Simulation summary

an O vacancy near the interface of Al2SiO5 on GaN(0001), 3.3 Å into the amorphous Al2SiO5 from interface 2, the N face, (000-1), of GaN against Al2SiO5, at a site bonded to 1 Al + 1 Si
functional: r2SCAN
remark: one site in one model; shallow levels aren't counted; a nearby site is lower; a lower state of another sort isn't counted; includes a wider rearrangement of the stack; a lower structure may be missing
stable charge with the Fermi level at the VBM of GaN: 2 e
stable charge with the Fermi level at the CBM of GaN: 0.00 e

rhombohedral LaAlO3 (R-3c, rhombohedral), vacancy-mediated chlorine diffusion on the oxygen sublattice, path: the lowest for long-range travel, charge +3
functional: r2SCAN
remark: rough, as the host's stress is far from linear; the pair may not be bound; a rival form or path lies close; an unconfirmed saddle; it may have changed its form; not checked against measurements
migration barrier at +1% strain under uniaxial stress along [100] in the most favourable orientation: 1.068 eV

reactant complex of the gas-phase protolysis Si(CH3)3(N(CH3)2) + CH3C(O)OH → Si(CH3)3(OC(CH3)(O)) + HN(CH3)2, spin singlet
functional: ωB97M-V//ωB97X-D3(BJ)
remark: not checked against measurements
enthalpy at 298 K relative to the separated reactants: -44.7 kJ/mol

C (Fd-3m, cubic), aluminum–silicon complex (AlC–SiC), minimum-energy configuration at every charge state
functional: DD-r²SCAN
relaxation volume (charge +1, Fermi level at the valence band top): 15.1 Å³
relaxation volume (charge +1, Fermi level at the conduction band bottom): 16.0 Å³
slope of the formation energy with tensile biaxial strain in the (001) plane (charge +1, Fermi level at the valence band top): -791 meV/%
slope of the formation energy with tensile strain under uniaxial stress along [110] (charge +1, Fermi level at the valence band top, minimum over orientations): -544 meV/%
slope of the formation energy with tensile strain under uniaxial stress along [110] (charge +1, Fermi level at the valence band top, maximum over orientations): -239 meV/%

single C adatom on monolayer h-BN
functional: PBEsol
remark: the same calculation in r2SCAN+rVV10 missed its lab check on barriers; the adatom is metastable, as it's lower once it enters or rearranges the surface; assumes that the spin changes freely along the path
hopping diffusion barrier in the easiest direction: 0.440 eV

H-terminated Si(100)-(2×1) (one H per dimer atom), etch step (*Si)2(*SiH)SiH + F2(g) → (*Si)2SiHF + *SiHF (F2 breaking the Si-Si dimer bond; biaxially strained by -2%), cell area 1.14 nm²
functional: HSE06-D3(BJ)//r²SCAN+rVV10 with a ωB97M-V cluster correction
remark: not checked against measurements; the molecule's second half may instead land elsewhere or escape
reaction energy (from the separated reactants to the product): -7.92 eV

pseudomorphic Si0.5Ge0.5 on Si(001), Ge atom (bonded to 2 Si at 2.42 Å and 1 Ge at 2.52 Å; 2.1 Å from the defect's centre; 0.8 Å into the Si0.5Ge0.5 from the interface) at a Ge vacancy (charge -1; spin moment 1 μB; 2.1 Å into the Si0.5Ge0.5 from the interface) in a stack
functional: PBEsol ΔSCF on HSE06 geometries
remark: atoms' shifts narrowly missed their lab check; one small model of the interface; the mean of any spin-split line
core-level Ge 2p binding-energy shift (relative to the same atom without the defect): -0.75 eV

bare Ge(100), with buckled dimers (p(2×2)), reaction Ti(NMe2)3* → Ti(NMe2)2* + NMe2* (further dissociation; following Ti(NMe2)4 → Ti(NMe2)3* + NMe2*; the grafted Ti is bonded to one Ge of the surface), 1.28 nm² cell
functional: transition-state theory on RPBE//r²SCAN+rVV10
remark: not checked against measurements; the reference surface isn't in its lowest form
log10 of the rate constant of crossing the barrier in s⁻¹ (100 °C): -26.5
log10 of the rate constant of crossing the barrier in s⁻¹ (200 °C): -18.1
log10 of the rate constant of crossing the barrier in s⁻¹ (300 °C): -12.7
log10 of the rate constant of crossing the barrier in s⁻¹ (400 °C): -8.9

reaction Pt(CH3)2(CO)2* → Pt(CH3)(CO)2* + CH3* on Si-terminated PtSi(011) (axes b < a < c) precovered with 2.5 H per nm², supercell area of 1.58 nm²
functional: RPBE//rev-vdW-DF2
remark: it may split as it lands
activation barrier from the adsorbed reactant: 0.37 eV

the aqueous cleavage of the Ge-O bond of Ge(GeH3)(OH)2-OGeH3 (a cluster model of germanium's native oxide) by HF2⁻, 3 further explicit waters, etchant at 1 mol/L, associative path
functional: PBE0-D3(BJ)/SMD//B3LYP-D4
remark: this method missed its lab check
Gibbs energy of the reactant complex relative to the separated reactants (25 °C): 13.8 kJ/mol
Gibbs energy of the first transition state relative to the separated reactants (Ge-F forms, 25 °C): 43.7 kJ/mol
Gibbs energy of the intermediate relative to the separated reactants (adduct, 25 °C): 38.0 kJ/mol
Gibbs energy of the second transition state relative to the separated reactants (Ge-O breaks and H transfer, 25 °C): 49.3 kJ/mol
Gibbs energy of the product complex relative to the separated reactants (25 °C): 26.2 kJ/mol

a-Al2O3/bixbyite In2O3(001), O atom (bonded to 1 Fe at 2.07 Å and 3 In at 2.16 to 2.20 Å; bonded to the added Fe; 5.1 Å into the bixbyite In2O3 from the interface) at Fe on In's site with added H (charge +1; spin moment 5 μB; 3.8 Å into the bixbyite In2O3 from the interface) in a stack
functional: HSE06 ΔSCF
remark: atoms' shifts narrowly missed their lab check; one small model of the interface; the mean of any spin-split line
core-level O 1s binding-energy shift (relative to the same atom without the defect): 0.50 eV

beta-Ga2O3, substitutional vanadium on the gallium site, octahedral Ga position, defect charge +2, N_defect = 1 x 10^20 cm^-3, carrier scattering of phonons omitted
functional: PBEsol (partly with r²SCAN force constants) + T-matrix and Boltzmann transport
remark: the same calculation in r2SCAN missed its lab check on dopants that give free carriers; the defect's scattering is probably a little low; the change in the bonds probably reaches beyond the atoms calculated
mean phonon-defect scattering rate from the force-constant change alone (1.5 THz): 6.3 ns⁻¹
mean phonon-defect scattering rate from the force-constant change alone (2 THz): 33 ns⁻¹
mean phonon-defect scattering rate from the force-constant change alone (3 THz): 130 ns⁻¹
mean phonon-defect scattering rate from the force-constant change alone (4 THz): 83 ns⁻¹
mean phonon-defect scattering rate from the force-constant change alone (6 THz): 74 ns⁻¹

short-circuited Cu/PbTiO3/Cu heterostructure (tetragonal P4mm film, all layers (001)-oriented), 17 cation planes, TiO2 termination, copper (fcc) strained to fit the film, abrupt single-domain model, counting from the interface P is directed away from
functional: r²SCAN+rVV10
remark: not checked against measurements; the electrode is strained by up to 8.7%
out-of-plane polar cation-anion offset in cation plane 13: 0.23 Å
out-of-plane polar cation-anion offset in cation plane 14: 0.28 Å
out-of-plane polar cation-anion offset in cation plane 15: 0.17 Å
out-of-plane polar cation-anion offset in cation plane 16: 0.23 Å
out-of-plane polar cation-anion offset in cation plane 17: 0.04 Å

cubic AlSb, zinc in an interstitial position (Zn_i), neutral point defects, number density 1·10²⁰ cm⁻³
functional: r²SCAN + T-matrix and Boltzmann transport
remark: this method missed its lab check
reduction of the lattice thermal conductivity at 300 K: 59 %
added thermal resistivity at 300 K: 23 m K/kW

aqueous conversion of [TeO3]²⁻ (trigonal pyramidal, singlet) to [TeO2(OH)2]²⁻ (seesaw, singlet), liquid water as the balancing species
functional: ωB97M-V/SMD//B3LYP-D4 with 12 explicit outer waters and a learned potential's vibrations
remark: not checked against measurements; unsure by about 10 kJ/mol
standard Gibbs energy change at 25 °C: 11.0 kJ/mol

the gas-phase silylation ScBr3 + SiHCl3 → Sc(SiCl3)Br2 + HBr
functional: ωB97X-D3(BJ)
remark: an atom bridges the metal and another atom in the product
Sc-Si distance (new bond in the first product): 2.61 Å
Sc-Si Mayer bond order (new bond in the first product): 0.71
Hirshfeld charge on the Sc in the first product: 0.43 e

hydroxylated hexagonal La2O3(0001) (10.0 OH/nm²), surface O atom (bonded to H and 2 La, and to Zr of the adsorbate; 0.2 Å above the adsorbate-free surface's top heavy atom) beside the adsorbed product of the step O-Zr(NEtMe)3* + H2O → O-Zr(NEtMe)2(OH)* + HNEtMe (earlier: Zr(NEtMe)4 binds at O-H and loses NEtMe as HNEtMe), adsorbed at an areal density of 0.83/nm²
functional: r²SCAN on r²SCAN+rVV10 geometries
remark: one of several forms of this termination; the surface is metastable, as it has a lower form; the product may have lower forms
Bader charge of O (ground state): -1.36 e

gaseous Sc(SMe)3, name: tris(methanethiolato)scandium
functional: binary-encounter-Bethe (BEB) theory on G0W0 levels//ωB97X-D3(BJ)
remark: not checked against measurements
electron-impact ionization rate coefficient (Maxwellian electrons, kT = 2 eV): 1.3e-15 m³/s
electron-impact ionization rate coefficient (Maxwellian electrons, kT = 3 eV): 8.8e-15 m³/s
electron-impact ionization rate coefficient (Maxwellian electrons, kT = 5 eV): 4.8e-14 m³/s
electron-impact ionization rate coefficient (Maxwellian electrons, kT = 10 eV): 2.1e-13 m³/s

cubic BAs (F-43m), La migration by the vacancy mechanism, path: the lowest for long-range travel, on B's site, paired with a vacancy of B, charge -3
functional: r2SCAN
remark: not checked against measurements
migration barrier at a hydrostatic volume change of -1.5%: 3.153 eV
migration barrier at a hydrostatic volume change of +1.5%: 3.187 eV
migration barrier at -2% biaxial strain in the (001) plane in the most favourable orientation: 3.012 eV
migration barrier at +2% biaxial strain in the (001) plane in the most favourable orientation: 3.160 eV
migration barrier at -1% strain under uniaxial stress along [110] in the most favourable orientation: 3.201 eV
migration barrier at +1% strain under uniaxial stress along [110] in the most favourable orientation: 3.222 eV

GaAlAs2 (P-4m2) with a substitutional C concentration of 3.4×10²⁰/cm³ (1.56% of As lattice sites), ordered alloy, neutral dopants in a periodic supercell, undoped r2SCAN lattice parameters, without SOC
functional: TASK on r²SCAN geometries
remark: the same calculation in HSE06 missed its lab check
calculated change in the band gap on doping (between the host-like band edges): -0.023 eV

Hf1 O4 Zr1 (Pc, monoclinic), lanthanum–vacancy complex (LaZr–VO), O site, 1 Hf + 2 Zr neighbours at a mean 2.11 Å, net moment 1 μB at charge -2 and 0 μB at charge -3
functional: HSE06
remark: one charge is never the lowest (negative U); such values missed their lab check
relaxation energy (charge -2, from the geometry of charge -3): 0.81 eV
Huang Rhys factor (charge -2, from the geometry of charge -3): 26
effective phonon energy (charge -2, along the -2/-3 configuration coordinate): 24 meV
relaxation energy (charge -3, from the geometry of charge -2): 0.73 eV
Huang Rhys factor (charge -3, from the geometry of charge -2): 22
effective phonon energy (charge -3, along the -2/-3 configuration coordinate): 24 meV

Ru(0001), with a quarter layer of O in hcp hollows (2×2), Cl atom (bonded to W, and to Ru of the surface; one of 2 alike) of intact adsorbed WCl5, coverage 0.99 per nm²
functional: r²SCAN ΔSCF on r²SCAN+rVV10 geometries
remark: not checked against measurements
core-level Cl 2p3/2 binding-energy shift (relative to Cl bonded to H in gaseous HCl, after adding the adsorbate-free surface's work function): -3.76 eV
initial-state part of the Cl 2p3/2 shift (relative to Cl bonded to H in gaseous HCl, after adding the adsorbate-free surface's work function): 0.53 eV
final-state (screening) part of the Cl 2p3/2 shift (relative to Cl bonded to H in gaseous HCl, after adding the adsorbate-free surface's work function): -4.29 eV

reaction TiCpCl3* → TiCl3* + (Cp)* on Al-terminated Al3Ti(110) precovered with 17.1 H per nm², supercell area of 1.4 nm²
functional: harmonic transition-state theory on RPBE//rev-vdW-DF2
remark: the layer rearranges into a higher form than its reference, and a lower one may exist; the search may have missed a lower arrangement of the layer; the path may rise further; only an estimate, as no saddle converged; may be too fast, as any rise to the separated fragments isn't counted; the reactant is unbound in this method, so this means little
log10 of the forward rate constant in s⁻¹ (200 °C): -3.1
log10 of the forward rate constant in s⁻¹ (300 °C): -0.3
log10 of the forward rate constant in s⁻¹ (400 °C): 1.6

aqueous Sc(OH)F(H2O)-OSc(OH)2(H2O) + H3PO4 reaction (Sc–O cleavage, Sc2O3 cluster model), pathway with the entering group first bound to the metal, at 1 M etchant with 3 more explicit waters
functional: r²SCAN-D4/SMD//B3LYP-D4
remark: this method missed its lab check; the metal has fewer neighbors than in many solids, so may react far more easily than its film; the metal may hold too few waters; ωB97M-V's barriers on metals are below measured ones; forms with a further bridge, which can be much lower, were left out
Gibbs energy barrier at 25 °C (largest rise from the reactants or any minimum reached first): 44.3 kJ/mol
log10 of the Eyring rate per bond in s⁻¹ (25 °C, 1 mol/L of etchant): 5.0

Au (Fm-3m, cubic), He interstitial at the (111) intrinsic stacking fault, ΔE = E(site) − E(most stable bulk site)
functional: r²SCAN (VASP)
remark: not checked against measurements
site energy (0.0 Å from the fault's middle, beside 6 Au): -0.091 eV
site energy (0.3 Å from the fault's middle, beside 4 Au): -0.142 eV
site energy (1.5 Å from the fault's middle, beside 3 Au): -0.130 eV
site energy (4.5 Å from the fault's middle, beside 6 Au): -0.024 eV
site energy (12.3 Å from the fault's middle, beside 4 Au): 0.023 eV

free-standing ZrO2 slab (parent phase: monoclinic P21/c, orientation: (001), cation layers: 6), dopants in the second cation layer: 1 Mg for Zr and 1 O vacancy in a bare 2×1 cell of 54 Å²
functional: r²SCAN+rVV10
remark: this method missed its lab check; the doped film is only metastable with the dopants in the middle
segregation energy from the film's middle (negative if favorable): -0.516 eV per Mg

clean (10-10) surface of GaN, surface Ga atom (bonded to 3 N, and to Co of the adsorbate; 0.1 Å above the adsorbate-free surface's top heavy atom) beside intact adsorbed CoCp(CO)2, adsorbed at an areal density of 1.01/nm²
functional: PBEsol ΔSCF on r²SCAN+rVV10 geometries
remark: its lab check passed, but had no case like this; its calibration, in a metal, may not carry over
core-level Ga 2p3/2 binding energy (from the vacuum level of the adsorbate-free surface, calibrated to one measured line): 1121.94 eV

one adsorbed indium atom at a step with a triangular microfacet (B type) on the (111) surface of palladium
functional: RPBE
remark: the same calculation in r2SCAN+rVV10 missed its lab check on metal adatoms; the slab's magnetism may be an artefact
adsorption energy at the step's foot, from the free atom (negative if bound): -3.627 eV

reaction Ni(Me-amd)* → Ni(CH3NC(CH3)NCH2)* + H* on Ni/Si-terminated NiSi(010) (axes b < a < c), Me-amd: N,N'-dimethylacetamidinate
functional: harmonic transition-state theory on RPBE//rev-vdW-DF2
log10 of the forward rate constant in s⁻¹ (200 °C): -0.2
log10 of the forward rate constant in s⁻¹ (300 °C): 2.0
log10 of the forward rate constant in s⁻¹ (400 °C): 3.6
log10 of the backward rate constant in s⁻¹ (300 °C, per site at unit coverages): -4.1

intermediate in the gas-phase formation of WO(CH3)Cl3 and Ga(CH3)2Cl from WOCl4 and Ga(CH3)3 via ligand exchange, singlet state, old and new bonds both present
functional: PBE0-D3(BJ)//ωB97X-D3(BJ)
remark: not checked against measurements
enthalpy at 298 K relative to the separated reactants: -15.0 kJ/mol

α-quartz SiO2(0001) with 9.7 geminal silanols per nm², O atom (in a molecule with no bond to the surface; bonded to H and C; donating an H bond to O) of intact adsorbed acetic acid, coverage 0.70 per nm²
functional: HSE06 ΔSCF on r²SCAN+rVV10 geometries
remark: its lab check passed, but had no case like this
core-level O 1s binding energy (from the vacuum level of the adsorbate-free surface, calibrated to one measured line): 539.88 eV
core-level O 1s binding-energy shift (relative to the substrate's own line): 1.90 eV

reaction AlH(N(CH3)3)* → AlH* + N(CH3)3* on Al/Cu-terminated η2-CuAl(001) (axes b < c < a)
functional: RPBE//rev-vdW-DF2
remark: this method puts whole depositions too far uphill
reaction energy (each species adsorbed separately): 0.05 eV